Calculated properties

Task: estimate the GGA-PBEsol result for YTaO4 (#115) (under 4 GPa).
Answer: relative volume change -2.031 %

Q: What does SCAN give for ZrMoSi2 (#25) (in the TiMoSi2 lattice)?
A: The DOS within ~0.2 eV of EF is 0.385 states/eV per atom and the average electron speed at the Fermi level is 6.438 10⁵ m/s.

Q: What does PBE+U give for La2Tm2NiO7 (#12)?
A: The cell volume per atom is 14.0 Å3/atom.

Q: What does r²SCAN give for HfNbZr2S8 (#21) (remark: doubtful)?
A: The DOS within ~0.4 eV of EF is 0.323 states/eV per atom.

Q: What does GGA-PBEsol give for ordered PtGe0.25Si0.75 (#6)?
A: The minimum first-shell distance around Ge is 2.504 Å and the longest Ge bond length in the first coordination shell is 2.909 Å.

Task: estimate the PW91 result for ordered Ru2Si0.5Ge0.5 (#187).
Answer: DOS within ~0.2 eV of EF 1.419 states/eV per atom, spin polarization near the Fermi level -22.95 % and largest on-site spin moment 0.416 Bohr magnetons

Q: What does GGA-PBEsol give for Sn3Ge4SeTe6 (#8) (biaxially strained by -3% in the (001) plane, cell otherwise fixed)?
A: The ΔE vs. the undeformed cell is 16.37 meV atom⁻¹ and the average in-plane normal stress (+ tensile, − compressive) is -3.313 GPa.

Q: What does SCAN give for MoCo4Ni3 (P-4m2)?
A: The DOS within ~0.2 eV of EF is 0.763 states/eV per atom, the spin polarization near the Fermi level is -20.66 % and the largest on-site spin moment is 2.065 Bohr magnetons.

Task: estimate the HSE06@PBE result for Ga3PAs2 (#44).
Answer: computed min. direct gap 1.723 eV

Task: estimate the PBEsol+D3(BJ) result for ordered Hg0.5Cd0.5Se0.5Te0.5 (#25) (biaxially strained by -4.5% in the (010) plane, cell otherwise fixed).
Answer: computed electronic band gap 0.00 eV

Task: estimate the EAM (force field) result for Fe4Pt5Ni7 (#115) (+1.5% [100]/[001] shear strain).
Answer: ΔE vs. the undeformed cell 0.758 meV atom⁻¹ and shear stress 1.361 GPa

Task: estimate the rev-vdW-DF2 result for CaCuP (#194).
Answer: DOS within ~0.2 eV of EF 0.160 states/eV per atom

Task: estimate the LDA result for Mo4Se3Te5 (Pm) (+2% uniaxial strain along [010]) (remark: doubtful: the average over energy may be far from the value at the Fermi level itself, and can even change the other way).
Answer: DOS within ~0.4 eV of EF 0.381 states/eV per atom

Task: estimate the r²SCAN result for ordered In0.75Al0.25N (#8) (-1.5% biaxial strain parallel to (001)).
Answer: harmonic mean of the directional hole effective masses 0.299 mₑ, ΔE vs. the undeformed cell 5.276 meV atom⁻¹ and average in-plane normal stress (+ tensile, − compressive) -3.843 GPa

Task: estimate the r²SCAN result for ordered Ge0.375Si0.625 (#38).
Answer: lowest ω_opt(Γ) (< 0 if imaginary) 84.33 cm⁻¹

Q: What does GGA-PBE give for Ge11Sn (P3m1)?
A: The theoretical density is 5.106 g/cm³, the average nearest-neighbor distance ⟨dNN⟩ is 2.515 Å, the lattice parameter along the a axis is 4.112 Å, the length of lattice vector c is 20.38 Å and the Sn-site bond length averaged over the 4 nearest neighbours is 2.619 Å.

Task: estimate the GGA-PBE result for CuZnTe2 (#26).
Answer: DOS within ~0.2 eV of EF 0.579 states/eV per atom

Task: estimate the GFN1-xTB (tight binding) result for Ge5Si9 (#5) (-0.8% biaxial strain parallel to (001)) (remark: doubtful: the gap is so narrow that the bands may be inverted).
Answer: harmonic mean of the directional hole effective masses 0.251 mₑ

Q: What does HSE06@PBE give for quartz (SiO2) (#154) (biaxially strained by +2% in the (0001) plane, cell otherwise fixed)?
A: The computed electronic band gap is 7.56 eV.
In experiments on unstrained SiO2 (quartz, P3121), the band gap is 9.0 eV (approximate).

Q: What does r²SCAN give for PdPtTe2Se2 (#10) (in the PdNiTe2Se2 lattice)?
A: The DOS within ~0.2 eV of EF is 0.396 states/eV per atom.

Q: What does LDA give for B2NP (#115)?
A: The bulk elastic modulus is 242 GPa.

Task: estimate the rigid-ion Morse (force field) result for ZnSc2SiO6 (#87) (under 4 GPa).
Answer: cell volume per atom 10.1 Å3/atom

Q: What does PET-OMAD-S (machine-learned potential) give for cubic TaC (-2.4% biaxial strain parallel to (001)) (remark: without LO-TO splitting)?
A: The maximum zone-center phonon frequency (no LO-TO splitting) is 648 cm⁻¹.

Q: What does PBE+D3(BJ) give for MoSeTe (#186) (+1.6% biaxial strain parallel to (0001))?
A: The ΔE vs. the undeformed cell is 5.902 meV atom⁻¹ and the average in-plane normal stress (+ tensile, − compressive) is 2.820 GPa.

Task: estimate the rSCAN result for CrMn2 (#69) (remark: doubtful).
Answer: net magnetic moment μ 0.82 μB/atom

Q: What does GGA-PBEsol give for NaP (#123)?
A: The lowest ω_opt(Γ) (< 0 if imaginary) is 177.9 cm⁻¹.

Q: What does HSE give for ScInO3 (#155) (biaxially strained by +3% in the (0001) plane, cell otherwise fixed)?
A: The computed min. direct gap is 4.258 eV.

Q: What does PBE0 give for CsBiF6 (#148)?
A: The computed electronic band gap is 5.72 eV.

Task: estimate the optB88-vdW result for InBSb2 (#160).
Answer: C33 109.5 GPa, C44 22.88 GPa, νH 0.303, hardness (Vickers, empirical estimate) 3.294 GPa, longitudinal sound speed in the polycrystalline material 3.725 km s⁻¹ and isotropic aggregate VS 1.980 km s⁻¹

Q: What does GFN1-xTB (tight binding) give for SnSi5 (#156) (+0.5% biaxial strain parallel to (0001)) (remark: without LO-TO splitting)?
A: The maximum zone-center phonon frequency (no LO-TO splitting) is 465 cm⁻¹.

Q: What does GGA-PBE give for CrZn2Te3 (#44)?
A: The longest Te bond length in the first coordination shell is 2.719 Å.

Q: What does GGA-PBE give for ordered Sn0.1Ge0.9 (#44) (-3% biaxial strain parallel to (100)) (remark: doubtful)?
A: The DOS within ~0.2 eV of EF is 0.038 states/eV per atom.